Computed values

| crystal | system | theory | effective coordination number of N | mean bond length of N [Å] |
|---|---|---|---|---|
| zinc and titanium co-doped zinc blende GaN, 12.5 at.% Zn and 12.5 at.% Ti on the cation sublattice | stress-free, one quasi-random Ga36Zn6Ti6N48 cell | r²SCAN+rVV10 | 3.9 | 1.950 |
| lutetium-doped wurtzite Al0.75Sc0.25N (4.17% of cation sites) | stress-free, one quasi-random Al34Sc12Lu2N48 cell | r²SCAN+rVV10 | 3.8 | 1.938 |
| wurtzite Al0.67Sc0.33N doped with Ge (18.8% of cation sites), charge-compensated by cation vacancies (6.25% of cation sites) | stress-free, one quasi-random Al20Sc16Ge9N48 cell | r²SCAN+rVV10 | 3.4 | 1.935 |
| zinc blende GaN with Mg on 8.33% of the cation sites and O on 8.33% of the anion sites | stress-free, one quasi-random Ga44Mg4N44O4 cell | r²SCAN+rVV10 | 4.0 | 1.943 |
| magnesium and silicon co-doped zinc blende AlN, 8.33 at.% Mg and 8.33 at.% Si on the cation sublattice | stress-free, one quasi-random Al40Mg4Si4N48 cell | r²SCAN+rVV10 | 3.9 | 1.882 |
| zinc blende Ga0.75Sc0.25N with Lu on 12.5% of the cation sites | stress-free, one quasi-random Ga30Sc12Lu6N48 cell | r²SCAN+rVV10 | 3.9 | 2.008 |
| wurtzite Al0.75Sc0.25N doped with Hf (6.25% of cation sites), charge-compensated by cation vacancies (2.08% of cation sites) | stress-free, one quasi-random Al32Sc12Hf3N48 cell | r²SCAN+rVV10 | 3.7 | 1.942 |
| rocksalt-structured AlN with 12.5% of its cation sites taken by Mg and 12.5% by Ti | stress-free, one quasi-random Al36Mg6Ti6N48 cell | r²SCAN+rVV10 | 5.9 | 2.044 |